Computed values

Task: estimate the DFT (PBE) result for a neutral vacant Ga site in GaSc$_{3}$C [Pm-3m, cubic] (35-atom cell, chemical potentials of the pure elements).
Answer: energy of formation 3.66 eV